DFT results

NbTl3S4 in I-43m, #217 by r2SCAN and r2SCAN+rVV10 (remark: signs depend on the cell's orientation) → optical-phonon contribution to the Pockels tensor element r41 0.23 pm/V
BiMn3B4O12 in C2, #5, 600 K by r2SCAN+U → cubic-to-harmonic force ratio in percent at classical thermal displacements 19, percent of heat-carrying phonon scattering due to four-phonon processes 15, percentage contribution of tunneling to thermal conductivity 32
ScAgSe2 in P-3m1, #164 by HSE06 + spin-orbit coupling → intrinsic carrier concentration n_i at T = 900 K 1.5e+16 per cm³
Al2AuCuO4 in P-6m2, #187 by r2SCAN → maximum phonon wavenumber 851 cm-1, highest zone-centre LO frequency 851 cm-1, average phonon frequency ⟨ω⟩ 400 cm-1, Debye temperature Θ_D based on the mean phonon frequency ⟨ω⟩ 767 K, largest gap in the vibrational density of states (VDOS) 0 cm-1, zero-point energy 74.4 meV per atom
ordered BaAgSb0.5P0.5 in P-6m2, #187, free carriers (electrons) by HSE06 + spin-orbit coupling → Seebeck coefficient S at T = 900 K and doping concentration 1e+18 cm⁻³ 30 uV/K, Seebeck coefficient S at T = 900 K and doping concentration 1e+19 cm⁻³ -212 uV/K, Seebeck coefficient S at T = 900 K and doping concentration 1e+20 cm⁻³ -308 uV/K, Seebeck coefficient S at T = 900 K and doping concentration 1e+21 cm⁻³ -153 uV/K
Ti5Ge4 in Pnma, #62, 300 K by r2SCAN (remark: metallic, and in good metals electrons carry most of the heat; the lattice part leaves out scattering by electrons, so may be too high) → PBEsol Wiedemann-Franz electronic thermal conductivity κ_el at room temperature 6.9 W/m-K, a-axis κ_ph within one 100 nm crystallite 4.0 W/m-K, phonon thermal conductivity in the b direction inside one 100 nm grain 3.1 W/m-K, κ_L along c in a single 100 nm grain 3.7 W/m-K
AlHf4C3 in P63/mmc, #194 by r2SCAN → maximum phonon wavenumber 684 cm-1, average phonon frequency ⟨ω⟩ 319 cm-1, Debye temperature Θ_D based on the mean phonon frequency ⟨ω⟩ 613 K, largest gap in the vibrational density of states (VDOS) 125 cm-1, zero-point energy 59.4 meV per atom, heat capacity per unit mass at constant volume and 298 K 0.204 kJ/(kg K)
Bi2O5P in C2/c, #15 by r2SCAN → Bi phonon band center 100 cm-1, P phonon band center 622 cm-1, O phonon band center 443 cm-1
CuLa3O6 in P2/m, #10 by r2SCAN → centre of the most intense infrared absorption band 284 cm-1, highest infrared intensity among the vibrational modes 1389 km/mol, total intensity of the IR-active modes 7868 km/mol, maximum polar-mode LO frequency ω_LO 635 cm-1
ordered Cd0.5Zn0.5Te0.75Se0.25 in C2, #5, 300 K by r2SCAN+rVV10 → frequency at which the normalised accumulated lattice thermal conductivity reaches 50% 27 cm-1, frequency at which the normalised accumulated lattice thermal conductivity reaches 90% 74 cm-1
RbZnH2Se2O6Cl in P2/c, #13, holes by r2SCAN + spin-orbit coupling (remark: The holes are so heavy that they may hop rather than move in bands, which the calculation assumes) → Seebeck coefficient S at T = 900 K and doping concentration 1e+18 cm⁻³ 826 uV/K, Seebeck coefficient S at T = 900 K and doping concentration 1e+19 cm⁻³ 628 uV/K, Seebeck coefficient S at T = 900 K and doping concentration 1e+20 cm⁻³ 429 uV/K, Seebeck coefficient S at T = 900 K and doping concentration 1e+21 cm⁻³ 230 uV/K
Bi12TiO20 in I23, electrons by HSE06 + spin-orbit coupling → maximum power factor divided by relaxation time at room temperature 6.5 ×10¹⁰ W/(m K² s), maximum power factor divided by relaxation time at 600 K 16 ×10¹⁰ W/(m K² s), maximum power factor divided by relaxation time at 900 K 22 ×10¹⁰ W/(m K² s)
zircon (ZrSiO4) by r2SCAN → vibrational contribution to the free energy at 50 K 89 meV per atom, vibrational contribution to the free energy at 100 K 88 meV per atom, vibrational contribution to the free energy at 200 K 83 meV per atom, vibrational contribution to the free energy at 298 K 71 meV per atom, vibrational contribution to the free energy at 600 K 4 meV per atom, vibrational contribution to the free energy at 1000 K -138 meV per atom
TaLaSr2N4 in Pmn21, #31, free carriers (electrons) by HSE06 + spin-orbit coupling → Seebeck coefficient S at T = 600 K and doping concentration 1e+18 cm⁻³ -610 uV/K, Seebeck coefficient S at T = 600 K and doping concentration 1e+19 cm⁻³ -412 uV/K, Seebeck coefficient S at T = 600 K and doping concentration 1e+20 cm⁻³ -222 uV/K, Seebeck coefficient S at T = 600 K and doping concentration 1e+21 cm⁻³ -71 uV/K
InHf3F15 in R-3c, at 300 K by r2SCAN → a-axis κ_ph within one 100 nm crystallite 2.3 W/m-K, phonon thermal conductivity in the b direction inside one 100 nm grain 2.3 W/m-K, κ_L along c in a single 100 nm grain 2.9 W/m-K
SnCaS3 in R-3, #148, 300 K by r2SCAN → a-axis κ_ph within one 100 nm crystallite 2.5 W/m-K, phonon thermal conductivity in the b direction inside one 100 nm grain 2.5 W/m-K, κ_L along c in a single 100 nm grain 2.1 W/m-K